Simulation summary

Q: What does HSE06 give for substitutional Mo on an Al site near the amorphous Al2O3/amorphous InGaZnO4 interface (z = 0.6 Å into a-Al2O3 (z = 0 at interface 2), bonding neighbors: 4 O) (remark: one site in one model; this method missed its lab check)?
A: The Fermi contact coupling of 95Mo at the atom carrying the most spin, charge state +2 is 100.9 MHz.